Calculated properties

r2SCAN+rVV10 gives a Si atom (bonded to 4 F, and to O of the surface) of intact adsorbed SiF4 on hydroxylated anatase TiO2(001), with 4.7 terminal OH per nm² (coverage 0.78 per nm²) (remark: the real surface's full reconstruction is left out) a shortest Si-F bond distance of 1.57 Å, a maximum Si–F bond length of 1.74 Å, a d(Si–O_surf) of 1.66 Å and a height relative to the topmost heavy atom of the surface before adsorption of 0.6 Å.
r2SCAN+rVV10 predicts that a Si atom (bonded to 4 F, and to O of the surface) of intact adsorbed SiF4 on bare monoclinic HfO2(-111) (coverage 0.76 per nm²) (remark: at best metastable, as a reacted form is lower) has a shortest Si-F bond distance of 1.58 Å, a maximum Si–F bond length of 1.80 Å, a d(Si–O_surf) of 1.64 Å and a height relative to the topmost heavy atom of the surface before adsorption of 1.3 Å.